CsNa2RhCl6 (R-3, no. 148), pressurized to 8 GPa by r2SCAN → lowest optical phonon at the zone centre (negative if imaginary) 59.99 cm⁻¹, mean electronic relative permittivity 3.429, long-wavelength refractive index (mean over directions) 1.852, birefringence (extraordinary less ordinary index) -0.064